Calculated properties

Task: estimate the DFT-r2SCAN result for SrCa2LaS4 (P2/m, No. 10).
Answer: ⟨q_Bader⟩(Sr) 1.46 e, ⟨q_Bader⟩(Ca) 1.49 e, ⟨q_Bader⟩(La) 1.71 e and ⟨q_Bader⟩(S) -1.54 e